DFT (PBE) predicts that IrPt3Ge4 (space group Pm) has a volume of 16.7 Å³ per atom.

rSCAN predicts that Y2Si2O7 (space group Fd-3m) (at 6 GPa) has a hole mass (harmonic mean over directions) of 1.470 m_e.